Simulation summary

NbNi9As2 [P4/mmm]
functional: DFT (r2SCAN)
principal component of the electric field gradient at the niobium site: 2.30 ×10²¹ V/m²
(V_xx − V_yy)/V_zz at the Nb site: 0.00
abs(C_Q) for Nb: 17.8 MHz
maximum niobium nuclear quadrupole resonance (NQR) frequency: 2.97 MHz
principal component of the electric field gradient at the arsenic site: 1.43 ×10²¹ V/m²
(V_xx − V_yy)/V_zz at the As site: 0.00

intermetallic Y3Sc2 [R-3m, no. 166]
functional: DFT (r2SCAN)
principal component of the electric field gradient at the scandium site: 0.59 ×10²¹ V/m²
(V_xx − V_yy)/V_zz at the Sc site: 0.00
abs(C_Q) for Sc: 3.15 MHz
maximum scandium nuclear quadrupole resonance (NQR) frequency: 0.675 MHz

C18H16AuCl2N2P [P-1, no. 2]
functional: r2SCAN+rVV10
principal component of the electric field gradient at the phosphorus site: -5.25 ×10²¹ V/m²
(V_xx − V_yy)/V_zz at the P site: 0.08

cesium thallium molybdenum oxide (CsTlMo2O8) [P-3m1, no. 164]
functional: DFT (r2SCAN)
principal component of the electric field gradient at the cesium site: -5.50 ×10²¹ V/m²
(V_xx − V_yy)/V_zz at the Cs site: 0.00
abs(C_Q) for Cs: 0.456 MHz
maximum cesium nuclear quadrupole resonance (NQR) frequency: 0.098 MHz
principal component of the electric field gradient at the thallium site: -4.90 ×10²¹ V/m²
(V_xx − V_yy)/V_zz at the Tl site: 0.00

chromium tantalum oxide (CrTaO4) [C2/m, no. 12]
functional: r2SCAN+U
principal component of the electric field gradient at the chromium site: -1.14 ×10²¹ V/m²
(V_xx − V_yy)/V_zz at the Cr site: 0.69
abs(C_Q) for Cr: 4.12 MHz
maximum chromium nuclear quadrupole resonance (NQR) frequency: 2.21 MHz
principal component of the electric field gradient at the tantalum site: -5.99 ×10²¹ V/m²
(V_xx − V_yy)/V_zz at the Ta site: 0.33

Zr2Se2S [C2/m, no. 12]
functional: DFT (r2SCAN)
principal component of the electric field gradient at the selenium site: 1.61 ×10²¹ V/m²
(V_xx − V_yy)/V_zz at the Se site: 0.31
principal component of the electric field gradient at the sulfur site: 0.87 ×10²¹ V/m²
(V_xx − V_yy)/V_zz at the S site: 0.57
abs(C_Q) for S: 1.46 MHz
maximum sulfur nuclear quadrupole resonance (NQR) frequency: 0.767 MHz

tantalum manganese iron carbide (TaMnFe2C) [P4/mmm, no. 123]
functional: DFT (r2SCAN)
principal component of the electric field gradient at the tantalum site: 3.04 ×10²¹ V/m²
(V_xx − V_yy)/V_zz at the Ta site: 0.00
abs(C_Q) for Ta: 233 MHz
maximum tantalum nuclear quadrupole resonance (NQR) frequency: 50.0 MHz
principal component of the electric field gradient at the manganese site: -2.51 ×10²¹ V/m²
(V_xx − V_yy)/V_zz at the Mn site: 0.00

Ag3GeF8 [C222, no. 21]
functional: DFT (r2SCAN)
principal component of the electric field gradient at the germanium site: 4.61 ×10²¹ V/m²
(V_xx − V_yy)/V_zz at the Ge site: 0.18
abs(C_Q) for Ge: 21.8 MHz
maximum germanium nuclear quadrupole resonance (NQR) frequency: 3.63 MHz